Computed values

MS-B86bl predicts that hexagonal Fe$_{6}$Al$_{2}$B (space group P$\bar{6}$2m, no. 189) has a computed band gap of 0.00 eV.
r2SCAN gives Fe3Co4 (space group I4/mmm) a density of states within about 0.2 eV of the Fermi level of 0.361 states/eV per atom, a spin polarisation near the Fermi level of -28.80 % and a largest spin moment on one atom of 2.962 μB.
r2SCAN predicts that zinc incorporated on the aluminum sublattice in cubic Sc$_{3}$AlO (space group Pm$\bar{3}$m, no. 221) (1 in 8) has a lattice constant a of 4.368 Å, a mean distance from the doped site to its 12 nearest neighbours of 3.087 Å and a change in volume per atom of -0.232 %.
HSE12 gives the (100) surface of stannite-type Cu$_{2}$HgSiTe$_{4}$ (9.1 Å film) a computed smallest direct gap of 0.650 eV.
r²SCAN+rVV10 gives chlorine incorporated on the sulfur sublattice (next to 2 Cu) in orthorhombic CsCuBi$_{2}$S$_{4}$ (space group Cmcm, no. 63) (12.5% Cl) (remark: doubtful: the moment doesn't fit the electron count, so bands are partly filled on this k-mesh) a net spin moment of the cell of 0.837 μB and a largest spin moment on one atom of 0.183 μB.
PBEsol gives the (10$\bar{1}$1) surface of trigonal dititanium nitride (space group P$\bar{3}$1m, no. 162) (12.9 Å film) a work function of 3.03 eV.
r2SCAN predicts that the (10$\bar{1}$1) surface of rhombohedral Co$_{4}$Cu (space group R$\bar{3}$m, no. 166) (8.5 Å film) (remark: doubtful: it includes the strain energy of another functional's geometry) has a surface energy of 2.42 J/m².
HSE06 predicts that a (100) film of MgRuGa (about 10 Å thick (on the ordered crystal's own axes), with Al for the outermost Ga) has a density of states within about 0.2 eV of the Fermi level of 0.305 states/eV per atom.